Computed values

Crystal, Symmetry, System, observed, Method, Net magnetic moment [μB/atom]
tetragonal Na2MnF4, I4/mmm, -, -, DFT (PBE), 0.00
WTiV2O8, P2/m, -, -, revPBE, 0.28
orthorhombic Na3VF8, Cmcm, -, -, r2SCAN meta-GGA, 0.00
monoclinic RuCoSi2, P2_1, -, -, WC, 0.14
cubic PrB6, Pm-3m, -, -, r2SCAN+rVV10, 0.34
monoclinic Ni2Mn5VO12, C2/m, -, -, PBE+U, 1.20
monoclinic Hf2CrN3, C2/m, C2/m-type ordering, -, DFT-LDA, 0.19
tetragonal Gd2Zn2SiO7, P-42_1m, -, -, PBE+U, 1.17
TiFePb, P-62m, at 2 GPa, -, DFT-LDA, 0.53
trigonal CdMnTe2, P3m1, pressure: 1.5 GPa, -, DFT (PBE), 1.25
tetragonal CoPd5Tl2B2, P4/mbm, -, -, DFT (PBE), 0.00
trigonal Mn2PBr, P3m1, fixed Mn2PI cell, -, rVV10, 0.04
tetragonal MoO2, -, -, -, DFT-LDA, 0.21
B27 FeB, -, -, "saturation moment per atom = 0.56 μB (FeB type, bulk magnetic measurements)", DFT (PBEsol), 0.56
tetragonal Co3Pd3Sb2, P4mm, fixed Co3Ni3Sb2 cell, -, DFT-LDA, 0.08
hexagonal Mg2EuCu9, P6_3/mmc, -, -, DFT-LDA, 0.58